Simulation summary

PbSiC2 in P3m1, carbon-site nitrogen (N(C)) (next to 1 Si), doped with 25% nitrogen
functional: TASK
remark: doubtful
total magnetization of the cell: 0.187 μ_B
largest atomic spin magnetic moment: 0.045 μ_B

HgZn5SeTe5 in P3m1, zinc-site copper (Cu(Zn)) (site 2 of 5), substitution level 1/15
functional: r2SCAN
remark: doubtful: the moment doesn't fit the electron count, so bands are partly filled on this k-mesh
total magnetization of the cell: 0.551 μ_B
largest atomic spin magnetic moment: 0.070 μ_B

Mg3Zn2O5 in C2/m, neutral Zn vacancy, 30-atom cell
functional: PBE
total magnetization of the cell: 2 μ_B
largest atomic spin magnetic moment: 0.205 μ_B

thortveitite (scandium disilicate) in C2/m, scandium-site magnesium (Mg(Sc)), doped with 16.7% magnesium
functional: PBE
total magnetization of the cell: 0.999 μ_B
largest atomic spin magnetic moment: 0.217 μ_B

β-tin nitride, neutral vacancy on the tin sublattice (V(Sn)), supercell of 28 atoms
functional: PBE
total magnetization of the cell: 4 μ_B
largest atomic spin magnetic moment: 0.773 μ_B

NaSr2LaTi4O12 in P-42m, neutral vacancy on the titanium sublattice (V(Ti)), supercell of 40 atoms
functional: PBE
total magnetization of the cell: 4 μ_B
largest atomic spin magnetic moment: 0.397 μ_B

rhombohedral sodium niobate in R3c, niobium-site titanium (Ti(Nb)), substitution level 1/8
functional: rev-vdW-DF2+U
remark: doubtful
total magnetization of the cell: 0.333 μ_B
largest atomic spin magnetic moment: 0.031 μ_B

Mg4SeTe3 in Cm, neutral copper in an interstitial position (Cu(i)), supercell of 32 atoms
functional: SCAN
remark: doubtful
total magnetization of the cell: 0.957 μ_B

Si2GeO6 in C2, B substituting for Si, 1 in 8
functional: r2SCAN
total magnetization of the cell: 1 μ_B
largest atomic spin magnetic moment: 0.209 μ_B

MgZnSe2 in P3m1, In substituting for Zn, 1 in 9
functional: r2SCAN
remark: doubtful: the moment doesn't fit the electron count, so bands are partly filled on this k-mesh
total magnetization of the cell: 0.500 μ_B
largest atomic spin magnetic moment: 0.107 μ_B

paramelaconite (Cu4O3), neutral vacancy on the oxygen sublattice (V(O)) (site 1 of 2), supercell of 28 atoms
functional: PBE
remark: doubtful
total magnetization of the cell: 2.839 μ_B

B2NP in Cm, neutral vacancy on the phosphorus sublattice (V(P)) (site 2 of 3), supercell of 36 atoms
functional: r2SCAN
total magnetization of the cell: 1 μ_B
largest atomic spin magnetic moment: 0.328 μ_B

RbSO2F in P21/m, H substituting for O, 12.5% H
functional: r2SCAN
total magnetization of the cell: 1 μ_B
largest atomic spin magnetic moment: 0.366 μ_B

Ga4TeSe2S in P3m1, Zn substituting for Ga (site 3 of 4), 1 in 16
functional: PBE+D3(BJ)
remark: doubtful
total magnetization of the cell: 0.321 μ_B
largest atomic spin magnetic moment: 0.014 μ_B

ScInGa2O6 in P-3m1, neutral vacancy on the gallium sublattice (V(Ga)), supercell of 30 atoms
functional: PBEsol
total magnetization of the cell: 2.995 μ_B
largest atomic spin magnetic moment: 0.427 μ_B

SnSSe in P3m1, neutral vacancy on the selenium sublattice (V(Se)) (site 1 of 2), supercell of 24 atoms
functional: rev-vdW-DF2
total magnetization of the cell: 0.097 μ_B
largest atomic spin magnetic moment: 0.014 μ_B